Simulation summary

crystal; space group; method; result
La2O2(C4O4); C2/m, No. 12; r²SCAN+rVV10; atomic volume 14.6 Å³ per atom
CsInF4 (cesium indium fluoride); P4/mmm, No. 123; HSE06 hybrid DFT; theoretical direct gap Eg^dir 7.17 eV